First-principles data

According to PBEsol, Cs3Ag2Cl3IBr (space group I-4m2) has an electron effective mass of 0.36 m_e.
According to PET-OMat-S (machine-learned potential), SnReS4 (space group Pmma) has a shear modulus (Hill average) of 16.66 GPa, a Young's modulus (Hill average) of 43.77 GPa, a Poisson's ratio (Hill average) of 0.313, a longitudinal speed of sound in a polycrystal of 3.289 km/s, a transverse speed of sound in a polycrystal of 1.714 km/s and an elastic Debye temperature of 206.5 K.
At the GFN1-xTB (tight binding) level, TiPt2S2Se4 (space group P-3m1) (-1% equibiaxial strain in (0001)) (remark: doubtful: it relaxed to a cell whose proportions differ from the given one's by over 8%) shows a computed band gap of 0.00 eV.
At the r²SCAN level, BiSbSe3 (space group Pm) shows a density of 6.107 g/cm³ and a mean distance to the nearest neighbour of 2.793 Å.
At the MACE-MPA-0 (machine-learned potential) level, WCo3Ni4 (space group I4/mmm) shows a bulk modulus of 228 GPa.
At the CHGNet 0.3.0 (machine-learned potential) level, Co2OS (space group Pmmn) (remark: doubtful: it relaxed to a cell whose proportions differ from the given one's by over 8%; without LO-TO splitting) shows a highest zone-center phonon of 540 cm-1.
According to r²SCAN, Co6BSn2 (space group P-62m) (remark: doubtful) has a formation energy of 0.14 eV/atom.
At the r²SCAN level, In2MoO6 (space group I-42m) shows a formation energy of -1.92 eV/atom.